Computed values

Task: estimate the PBEsol result for the Zr-Ir-Li-Al compound ZrIrLiAl (space group F-43m) (at the lattice parameters of ZrIrCuAl).
Answer: lowest optical phonon at the zone centre (negative if imaginary) 158.4 cm⁻¹

Task: estimate the PBEsol result for Ag1 O4 S1 (space group P-1) ((010) in-plane biaxial strain of -3%).
Answer: lowest optical phonon at the zone centre (negative if imaginary) 67.99 cm⁻¹